Formula  Symmetry  Theory  Remark  Calculated direct gap Eg^dir [eV]
TiDyO₃Cl  C2/m  DFT-r2SCAN  4f levels left out  3.75